{"compound": "MnGeS3", "space_group": "P21/m", "method": "r2SCAN+rVV10", "remark": "the magnetic order is undecided", "magnetic moment [μB per atom]": 0.7}
{"compound": "H-phase Ti2AlN", "method": "HSE", "formation energy [eV per atom]": -1.3}
{"compound": "MgHfO3", "space_group": "R3c", "method": "r²SCAN", "magnetic moment [μB per atom]": 0.0}
{"compound": "orthorhombic BiAlO3", "space_group": "Pnma, No. 62", "method": "optB86b-vdW", "volume [Å³ per atom]": 11}
{"compound": "hexagonal HfMo3O6", "space_group": "P63/mcm, No. 193", "method": "r²SCAN", "formation energy [eV per atom]": -2.0}
{"compound": "cubic Mg2CoH7", "space_group": "Fm-3m, No. 225", "method": "r²SCAN", "bulk modulus [GPa]": 87}
{"compound": "triclinic Al2(P2O6)(O2)", "space_group": "P-1, No. 2", "method": "r²SCAN", "magnetic moment [μB per atom]": 0.0}
{"compound": "orthorhombic Ru3Se5F2", "space_group": "Pca21, No. 29", "method": "r2SCAN+rVV10", "density [g/cm³]": 7.30, "energy above competing phases [meV/atom]": 50, "cohesive energy [eV/atom]": 4.39, "states at Fermi level [per eV per atom]": 0.23}
{"compound": "triclinic KOsBeH7", "space_group": "P1, No. 1", "method": "r²SCAN", "magnetic moment [μB per atom]": 0.0}
{"compound": "monoclinic copper metasilicate", "space_group": "P21/m, No. 11", "method": "r2SCAN+U", "shear modulus [GPa]": 47, "Young's modulus [GPa]": 117}
{"compound": "tetragonal BeTiN2", "space_group": "P-4m2, No. 115", "method": "r2SCAN+rVV10", "density [g/cm³]": 3.57, "cohesive energy [eV/atom]": 5.99}
{"compound": "TbTiVN4", "space_group": "P-1", "method": "r²SCAN", "remark": "4f moments left out", "magnetic moment [μB per atom]": 0.0}